Computed values

Ag3Cu7 in P4/mmm by PET-MAD-S 1.6 (machine-learned potential) → elastic stiffness coefficient c44 69.65 GPa, Poisson's ratio (Voigt–Reuss–Hill average) 0.385, longitudinal sound speed in the polycrystalline material 4.022 km/s, aggregate shear-wave velocity V_S 1.740 km/s, θ_D from elastic constants 247.4 K
Co3Pt2Ni4, (100) film, about 11 Å thick (on the ordered crystal's own axes), with Ru for the outermost Ni by PBEsol → magnetic moment per atom 1.06 μ_B/atom
Cs2Li4AsSb in Pmm2, Pb substituting for Li (next to 1 As, 3 Li and 2 Sb), 1 in 16 by r2SCAN+rVV10 (remark: doubtful) → substitution energy 1.67 eV
CrMoCN in P3m1, (11-20) surface, 4.2 Å film by r2SCAN → density of states within about 0.2 eV of the Fermi energy 0.752 states/eV per atom
F8HfSn2 in C2/m by rVV10 → softest optical mode frequency at q = 0 (negative if unstable) 60.95 1/cm
Y3Pd3Si2Ge in P-62m by LDA (remark: doubtful: it includes the strain energy of another functional's geometry) → formation enthalpy -1.00 eV/atom
Ag3Te2 in P-421m, (001) surface, 5.1 Å film by r2SCAN → surface energy per unit area 0.26 J m⁻²
Cu2MnS4Si in I-42m, Al(Si), 1 in 5 by vdW-DF2 → total spin magnetic moment of the cell 24 Bohr magnetons, max. atomic spin moment m_s 4.135 Bohr magnetons
TaCr2 in Fd-3m, Li substituting for Cr, 1 in 16 by PBEsol → density of states within about 0.4 eV of the Fermi energy 0.839 states/eV per atom
L12 Pd3Sn, (311) face, 4.8 Å film by r2SCAN → surface energy per unit area 1.44 J m⁻²
CoMo5Nb6 in C2/m, Co(Nb)^× (next to 1 Co and 7 Mo), 24-atom cell by r2SCAN → density of states within about 0.4 eV of the Fermi energy 0.697 states/eV per atom, near-E_F spin polarization 9.83 %, total spin magnetic moment of the cell 4.316 Bohr magnetons, max. atomic spin moment m_s 1.894 Bohr magnetons
Co8RhTi3 in P2/m by r2SCAN (remark: doubtful) → formation enthalpy -0.25 eV/atom
VSn2 in P6422, (11-20) surface, 11.3 Å film by PBEsol (remark: doubtful) → density of states within about 0.2 eV of the Fermi energy 0.782 states/eV per atom, near-E_F spin polarization 1.22 %, max. atomic spin moment m_s 2.449 Bohr magnetons
AlMg2NaSe4 in I-42m by PBEsol → computed energy band gap 2.43 eV
GeNiRh in F-43m by optB86b-vdW → density of states within about 0.4 eV of the Fermi energy 0.491 states/eV per atom
B2Mn2Zr in I4/mmm by SevenNet-0 (machine-learned potential) → formation enthalpy -0.63 eV/atom